Relaxed structures from a DFT study of Zn on Ga's site at the Ga core of the Lomer edge dislocation in GaAs (F-43m)

They can include metastable forms and reference structures, such as a clean host or a free molecule. Learned potentials proposed many of the starting structures, and made any amorphous part.

The defect in the dipole's cell (As280Ga279Zn, net moment 0.6 μB), relaxed in r2SCAN:
560
Lattice="19.9079 -20.1493 -2.0116 19.9108 20.1493 1.9971 0 0 16.0337" pbc="T T T"
Ga 19.944 -18.015 -0.016
As 22.038 -16.572 -0.014
As 18.071 -16.513 -0.011
Ga 20.443 -12.256 -0.011
Ga 24.434 -12.291 -0.013
Ga 16.545 -12.14 -0.007
Ga 12.629 -11.975 -0.005
As 26.512 -10.888 -0.011
As 18.534 -10.755 -0.009
As 22.455 -10.817 -0.011
As 10.612 -10.669 -0.003
As 14.636 -10.674 -0.007
Ga 8.625 -6.67 -0.001
Ga 12.599 -6.67 -0.006
Ga 16.502 -6.563 -0.007
Ga 20.373 -6.478 -0.009
Ga 24.382 -6.471 -0.01
Ga 28.472 -6.378 -0.011
Ga 32.587 -6.377 -0.012
As 10.611 -5.36 -0.004
As 6.718 -5.218 -0.004
As 14.507 -5.223 -0.005
As 18.359 -5.037 -0.007
As 22.321 -5.028 -0.008
As 26.359 -4.976 -0.01
As 34.694 -4.974 -0.014
As 30.527 -4.855 -0.011
Ga 9.395 -1.237 -0.008
Ga 11.831 -1.237 -0.001
Ga 1.52 -0.78 -0.021
Ga 5.535 -0.822 -0.01
Ga 15.679 -0.821 -0.005
Ga 19.694 -0.742 -0.006
Ga 23.73 -0.699 -0.008
Ga 37.325 -0.701 -0.021
Ga 27.82 -0.621 -0.01
Ga 33.234 -0.62 -0.014
As 19.547 -19.405 1.995
Ga 22.257 -15.152 1.993
Ga 18.291 -15.1 1.995
As 20.328 -13.678 1.993
As 24.345 -13.745 1.992
As 16.476 -13.517 1.997
Ga 18.535 -9.362 1.996
Ga 22.458 -9.371 1.993
Ga 26.503 -9.397 1.993
Ga 10.612 -9.326 2.001
Ga 14.628 -9.328 1.997
As 8.6 -8.012 2.003
As 12.621 -8.012 1.998
As 16.581 -7.932 1.997
As 20.474 -7.901 1.995
As 24.466 -7.931 1.994
As 28.513 -7.877 1.993
Ga 10.615 -4.029 2.001
Ga 6.837 -3.859 2.002
Ga 14.389 -3.86 1.998
Ga 18.164 -3.625 1.997
Ga 22.134 -3.597 1.996
Ga 26.224 -3.52 1.994
Ga 34.832 -3.521 1.991
Ga 30.531 -3.361 1.993
As 8.788 -2.512 1.996
As 12.439 -2.513 2.004
As 5.108 -2.213 1.999
As 16.114 -2.213 1.999
As 20.051 -2.148 1.998
As 24.061 -2.118 1.996
As 36.988 -2.117 1.988
As 28.225 -2.023 1.995
As 32.828 -2.023 1.992
Ga 8.178 1.905 1.997
Ga 13.045 1.91 2.001
Ga 4.046 2.084 1.99
Ga 17.178 2.098 1.999
Ga 21.192 2.146 1.998
Ga 25.129 2.206 1.997
Ga 35.921 2.205 1.988
Ga 28.793 2.682 1.994
Ga 32.259 2.682 1.992
As 10.615 3.104 2
As 6.235 3.462 1.996
As 14.991 3.464 2.001
As 19.097 3.583 1.999
As 23.068 3.637 1.999
As 26.77 3.934 1.996
As 34.281 3.935 1.992
As 30.525 4.28 1.994
Ga 8.604 7.718 2.001
Ga 12.635 7.718 2
Ga 16.708 7.864 2
Ga 20.699 7.9 1.999
Ga 24.592 8.009 1.998
Ga 28.507 8.173 1.995
As 10.618 9.243 2.001
As 14.63 9.264 1.999
As 18.686 9.335 1.999
As 22.607 9.397 1.998
As 26.5 9.473 1.997
Ga 24.636 13.586 2.001
Ga 16.763 13.678 2.002
Ga 20.764 13.675 2.001
As 18.812 15.118 1.999
As 22.78 15.107 1.998
Ga 19.944 -18.014 4.007
As 22.038 -16.571 3.999
As 18.071 -16.513 4
Ga 20.443 -12.256 3.999
Ga 24.434 -12.291 3.998
Ga 16.545 -12.14 4
Ga 12.629 -11.975 4.004
As 26.512 -10.888 3.997
As 18.534 -10.756 3.999
As 22.455 -10.817 3.997
As 10.612 -10.669 4.005
As 14.636 -10.674 4.001
Ga 8.626 -6.671 4.008
Ga 12.599 -6.67 4.003
Ga 16.502 -6.563 4.001
Ga 20.372 -6.478 4
Ga 24.381 -6.471 3.999
Ga 28.471 -6.379 3.998
Ga 32.584 -6.379 3.997
As 10.611 -5.36 4.005
As 6.719 -5.219 4.006
As 14.506 -5.222 4.003
As 18.359 -5.037 4.001
As 22.321 -5.028 4
As 26.359 -4.976 3.999
As 34.692 -4.976 3.997
As 30.526 -4.855 3.998
Ga 9.396 -1.238 4.002
Ga 11.831 -1.237 4.008
Ga 1.53 -0.751 4.007
Ga 5.54 -0.826 4.006
Ga 15.679 -0.821 4.003
Ga 19.693 -0.742 4.002
Ga 23.73 -0.699 4.001
Ga 37.32 -0.702 3.995
Ga 27.821 -0.621 3.999
Ga 33.232 -0.621 3.996
As 7.74 0.524 4.002
As 13.482 0.528 4.006
As 3.665 0.693 4.005
As 17.556 0.695 4.003
As 21.587 0.745 4.002
As 25.624 0.818 4.001
As 35.427 0.819 3.994
As 29.283 1.345 3.999
As 31.77 1.346 3.998
Ga 10.617 4.632 4.004
Ga 6.403 4.902 4.003
Ga 14.829 4.908 4.005
Ga 18.882 5.007 4.003
Ga 22.849 5.053 4.003
Ga 26.678 5.306 4
Ga 34.372 5.307 3.996
Ga 30.525 5.579 3.998
As 8.581 6.21 4.004
As 12.651 6.211 4.004
As 16.793 6.409 4.004
As 20.812 6.475 4.003
As 24.664 6.631 4.001
As 28.515 6.839 3.999
As 32.534 6.841 3.997
Ga 10.62 10.748 4.004
Ga 14.641 10.753 4.005
Ga 18.683 10.779 4.005
Ga 22.605 10.79 4.003
Ga 26.509 10.816 4.003
As 16.673 12.215 4.005
As 20.664 12.247 4.003
As 24.56 12.216 4.003
As 12.631 12.274 4.004
Ga 19.006 16.548 4.002
Ga 22.969 16.52 4
As 21.083 18 4.005
As 19.551 -19.408 6.01
Ga 22.257 -15.155 6.01
Ga 18.289 -15.097 6.005
As 20.329 -13.677 6.002
As 24.346 -13.745 6.001
As 16.474 -13.515 6.004
Ga 18.535 -9.363 6.004
Ga 22.458 -9.372 6.002
Ga 26.503 -9.397 6.002
Ga 10.612 -9.327 6.01
Ga 14.629 -9.329 6.006
As 8.6 -8.013 6.012
As 12.622 -8.012 6.007
As 16.581 -7.932 6.005
As 20.474 -7.902 6.004
As 24.466 -7.932 6.002
As 28.513 -7.877 6.002
Ga 10.615 -4.029 6.009
Ga 6.837 -3.859 6.013
Ga 14.389 -3.861 6.007
Ga 18.164 -3.625 6.006
Ga 22.134 -3.597 6.005
Ga 26.224 -3.52 6.003
Ga 34.832 -3.521 6.002
Ga 30.531 -3.361 6.002
As 8.788 -2.512 6.006
As 12.44 -2.513 6.013
As 5.108 -2.213 6.014
As 16.114 -2.212 6.007
As 20.051 -2.148 6.006
As 24.061 -2.118 6.005
As 36.988 -2.117 6.001
As 28.225 -2.023 6.003
As 32.828 -2.023 6.001
Ga 8.178 1.905 6.009
Ga 13.045 1.911 6.01
Ga 4.046 2.084 6.021
Ga 17.178 2.098 6.007
Ga 21.192 2.146 6.006
Ga 25.129 2.206 6.006
Ga 35.921 2.205 6
Ga 28.792 2.682 6.003
Ga 32.259 2.683 6.002
As 10.615 3.104 6.008
As 6.235 3.462 6.009
As 14.991 3.464 6.009
As 19.097 3.583 6.008
As 23.068 3.637 6.007
As 26.769 3.934 6.004
As 34.281 3.935 6
As 30.525 4.28 6.003
Ga 8.604 7.717 6.007
Ga 12.633 7.717 6.008
Ga 16.707 7.862 6.009
Ga 20.699 7.898 6.008
Ga 24.592 8.008 6.006
Ga 28.509 8.172 6.005
As 10.618 9.243 6.008
As 14.628 9.261 6.008
As 18.685 9.332 6.008
As 22.607 9.395 6.007
As 26.502 9.47 6.006
Ga 24.636 13.587 6.007
Ga 16.761 13.676 6.008
Ga 20.765 13.671 6.007
As 18.815 15.119 6.007
As 22.777 15.11 6.006
Ga 19.936 -18.027 8.037
As 22.04 -16.58 8.007
As 18.072 -16.511 8.004
Ga 20.442 -12.257 8.008
Ga 24.435 -12.292 8.006
Ga 16.546 -12.141 8.01
Ga 12.629 -11.975 8.013
As 26.513 -10.887 8.006
As 18.534 -10.756 8.008
As 22.455 -10.818 8.006
As 10.612 -10.669 8.014
As 14.636 -10.675 8.01
Ga 8.625 -6.67 8.017
Ga 12.6 -6.67 8.011
Ga 16.503 -6.564 8.009
Ga 20.372 -6.478 8.008
Ga 24.382 -6.471 8.007
Ga 28.472 -6.379 8.006
Ga 32.586 -6.377 8.006
As 10.611 -5.36 8.013
As 6.718 -5.219 8.017
As 14.507 -5.223 8.011
As 18.359 -5.037 8.01
As 22.321 -5.028 8.009
As 26.359 -4.976 8.007
As 34.694 -4.974 8.007
As 30.527 -4.855 8.006
Ga 9.396 -1.236 8.012
Ga 11.831 -1.236 8.016
Ga 1.52 -0.78 8.036
Ga 5.536 -0.821 8.023
Ga 15.679 -0.821 8.012
Ga 19.693 -0.742 8.011
Ga 23.73 -0.699 8.009
Ga 37.325 -0.701 8.01
Ga 27.82 -0.621 8.008
Ga 33.234 -0.62 8.006
As 7.741 0.526 8.013
As 13.483 0.528 8.014
As 3.658 0.693 8.027
As 17.556 0.695 8.011
As 21.587 0.745 8.011
As 25.623 0.818 8.01
As 35.428 0.818 8.004
As 29.283 1.345 8.007
As 31.77 1.346 8.007
Ga 10.62 4.634 8.012
Ga 6.41 4.909 8.011
Ga 14.83 4.908 8.013
Ga 18.883 5.007 8.012
Ga 22.849 5.053 8.012
Ga 26.678 5.307 8.009
Ga 34.372 5.307 8.005
Ga 30.525 5.579 8.007
As 8.586 6.215 8.01
As 12.652 6.213 8.013
As 16.794 6.409 8.013
As 20.812 6.475 8.013
As 24.664 6.632 8.011
As 28.515 6.839 8.009
As 32.534 6.841 8.005
Ga 10.62 10.747 8.013
Ga 14.64 10.752 8.012
Ga 18.683 10.779 8.012
Ga 22.604 10.789 8.011
Ga 26.509 10.817 8.01
As 16.673 12.215 8.011
As 20.664 12.247 8.011
As 24.559 12.216 8.009
As 12.631 12.273 8.013
Ga 19.006 16.548 8.011
Ga 22.969 16.52 8.012
As 21.083 18 8.004
As 19.569 -19.435 10.011
Ga 22.258 -15.158 10.01
Ga 18.29 -15.103 10.012
As 20.33 -13.68 10.01
As 24.347 -13.746 10.009
As 16.476 -13.518 10.014
Ga 18.534 -9.362 10.012
Ga 22.458 -9.372 10.01
Ga 26.504 -9.397 10.01
Ga 10.612 -9.326 10.018
Ga 14.629 -9.329 10.014
As 8.6 -8.013 10.021
As 12.621 -8.012 10.016
As 16.581 -7.932 10.014
As 20.474 -7.902 10.012
As 24.466 -7.932 10.011
As 28.514 -7.876 10.01
Ga 10.614 -4.028 10.018
Ga 6.832 -3.853 10.022
Ga 14.39 -3.861 10.014
Ga 18.164 -3.625 10.014
Ga 22.134 -3.597 10.013
Ga 26.225 -3.52 10.011
Ga 34.843 -3.513 10.01
Ga 30.534 -3.359 10.01
As 8.787 -2.51 10.015
As 12.44 -2.515 10.019
As 5.102 -2.208 10.026
As 16.114 -2.213 10.016
As 20.051 -2.148 10.015
As 24.061 -2.118 10.013
As 36.999 -2.117 10.014
As 28.226 -2.023 10.012
As 32.83 -2.023 10.01
Ga 8.188 1.911 10.017
Ga 13.047 1.912 10.018
Ga 4.07 2.093 10.041
Ga 17.179 2.098 10.016
Ga 21.192 2.146 10.015
Ga 25.129 2.206 10.015
Ga 35.923 2.205 10.011
Ga 28.792 2.682 10.012
Ga 32.259 2.683 10.012
As 10.621 3.107 10.016
As 6.25 3.472 10.011
As 14.993 3.465 10.018
As 19.098 3.583 10.017
As 23.068 3.637 10.016
As 26.769 3.934 10.013
As 34.281 3.935 10.009
As 30.525 4.279 10.011
Ga 8.605 7.718 10.017
Ga 12.635 7.718 10.017
Ga 16.709 7.864 10.017
Ga 20.699 7.9 10.016
Ga 24.592 8.009 10.015
Ga 28.507 8.173 10.013
As 10.619 9.243 10.017
As 14.63 9.264 10.018
As 18.686 9.335 10.018
As 22.606 9.397 10.016
As 26.5 9.473 10.015
Ga 24.636 13.586 10.013
Ga 16.762 13.677 10.014
Ga 20.764 13.675 10.013
As 18.812 15.117 10.013
As 22.78 15.107 10.014
Ga 19.937 -18.027 11.987
As 22.041 -16.581 12.011
As 18.072 -16.512 12.019
Ga 20.442 -12.257 12.013
Ga 24.435 -12.292 12.013
Ga 16.546 -12.141 12.017
Ga 12.629 -11.975 12.021
As 26.513 -10.887 12.014
As 18.534 -10.756 12.016
As 22.456 -10.818 12.014
As 10.612 -10.669 12.022
As 14.636 -10.675 12.018
Ga 8.624 -6.67 12.025
Ga 12.599 -6.67 12.02
Ga 16.502 -6.563 12.018
Ga 20.372 -6.478 12.016
Ga 24.382 -6.471 12.015
Ga 28.473 -6.378 12.014
Ga 32.589 -6.375 12.014
As 10.61 -5.36 12.021
As 6.717 -5.218 12.023
As 14.506 -5.222 12.02
As 18.359 -5.037 12.018
As 22.322 -5.028 12.017
As 26.359 -4.976 12.015
As 34.697 -4.972 12.013
As 30.528 -4.854 12.014
Ga 9.404 -1.236 12.019
Ga 11.837 -1.24 12.024
Ga 5.541 -0.793 12.024
Ga 15.68 -0.821 12.02
Zn 1.583 -0.736 12.025
Ga 19.694 -0.742 12.019
Ga 23.729 -0.699 12.018
Ga 37.35 -0.676 12.011
Ga 27.819 -0.621 12.016
Ga 33.236 -0.618 12.013
As 7.757 0.53 12.019
As 13.485 0.528 12.023
As 3.672 0.712 12.021
As 17.557 0.695 12.02
As 21.587 0.745 12.019
As 25.623 0.818 12.018
As 35.427 0.813 12.011
As 29.28 1.345 12.016
As 31.769 1.344 12.014
Ga 10.621 4.634 12.021
Ga 6.412 4.909 12.02
Ga 14.831 4.909 12.022
Ga 18.883 5.008 12.021
Ga 22.849 5.054 12.02
Ga 26.678 5.307 12.017
Ga 34.372 5.307 12.013
Ga 30.525 5.579 12.015
As 8.588 6.215 12.021
As 12.654 6.213 12.022
As 16.794 6.41 12.022
As 20.812 6.476 12.021
As 24.663 6.632 12.019
As 28.515 6.839 12.017
As 32.534 6.84 12.014
Ga 10.621 10.748 12.022
Ga 14.644 10.757 12.022
Ga 18.684 10.784 12.021
Ga 22.603 10.794 12.02
Ga 26.506 10.82 12.02
As 16.676 12.222 12.023
As 24.557 12.221 12.02
As 12.632 12.275 12.022
As 20.664 12.253 12.021
Ga 22.945 16.538 12.012
Ga 19.037 16.563 12.004
As 21.072 18.014 12.041
As 19.551 -19.409 14.014
Ga 22.257 -15.155 14.01
Ga 18.289 -15.097 14.019
As 20.329 -13.678 14.018
As 24.346 -13.745 14.017
As 16.474 -13.515 14.023
Ga 18.534 -9.362 14.02
Ga 22.458 -9.372 14.018
Ga 26.504 -9.397 14.018
Ga 10.612 -9.326 14.026
Ga 14.629 -9.329 14.022
As 8.6 -8.013 14.028
As 12.621 -8.012 14.024
As 16.581 -7.932 14.022
As 20.474 -7.902 14.021
As 24.466 -7.932 14.019
As 28.513 -7.876 14.019
Ga 10.614 -4.029 14.026
Ga 6.832 -3.852 14.027
Ga 14.39 -3.861 14.024
Ga 18.164 -3.625 14.022
Ga 22.134 -3.597 14.021
Ga 26.225 -3.52 14.02
Ga 34.843 -3.513 14.016
Ga 30.535 -3.359 14.018
As 8.787 -2.511 14.02
As 12.44 -2.515 14.031
As 5.102 -2.208 14.019
As 16.114 -2.213 14.024
As 20.051 -2.148 14.023
As 24.061 -2.118 14.022
As 36.999 -2.117 14.009
As 28.226 -2.023 14.02
As 32.831 -2.023 14.017
Ga 8.188 1.911 14.023
Ga 13.047 1.911 14.026
Ga 4.071 2.093 14.004
Ga 17.179 2.098 14.024
Ga 21.192 2.146 14.023
Ga 25.129 2.206 14.023
Ga 35.924 2.205 14.011
Ga 28.792 2.682 14.02
Ga 32.259 2.683 14.017
As 10.621 3.107 14.026
As 6.25 3.472 14.027
As 14.993 3.465 14.026
As 19.098 3.583 14.025
As 23.068 3.638 14.024
As 26.769 3.934 14.021
As 34.281 3.934 14.017
As 30.525 4.28 14.019
Ga 8.605 7.718 14.026
Ga 12.636 7.719 14.026
Ga 16.709 7.865 14.026
Ga 20.699 7.901 14.025
Ga 24.591 8.01 14.023
Ga 28.507 8.173 14.021
As 10.619 9.244 14.026
As 14.631 9.265 14.026
As 18.686 9.337 14.025
As 22.606 9.398 14.024
As 26.5 9.473 14.023
Ga 24.628 13.596 14.023
Ga 16.774 13.69 14.025
Ga 20.764 13.684 14.024
As 18.821 15.138 14.023
As 22.775 15.122 14.023
As 7.74 0.526 16.024
As 13.483 0.528 16.031
As 3.658 0.693 16.016
As 17.556 0.695 16.028
As 21.587 0.745 16.027
As 25.623 0.818 16.027
As 35.428 0.818 16.017
As 29.283 1.344 16.024
As 31.77 1.345 16.022
Ga 10.62 4.634 16.03
Ga 6.41 4.909 16.029
Ga 14.83 4.909 16.03
Ga 18.883 5.008 16.029
Ga 22.849 5.054 16.028
Ga 26.678 5.307 16.025
Ga 34.372 5.307 16.021
Ga 30.525 5.579 16.023
As 8.586 6.215 16.032
As 12.653 6.213 16.03
As 16.794 6.41 16.03
As 20.812 6.476 16.029
As 24.663 6.632 16.027
As 28.515 6.839 16.025
As 32.534 6.841 16.022
Ga 10.621 10.748 16.03
Ga 14.644 10.757 16.029
Ga 18.684 10.784 16.029
Ga 22.603 10.794 16.028
Ga 26.506 10.82 16.027
As 16.676 12.222 16.027
As 24.557 12.221 16.026
As 12.632 12.275 16.029
As 20.664 12.253 16.027
Ga 22.946 16.537 16.035
Ga 19.037 16.564 16.041
As 21.073 18.013 16.002
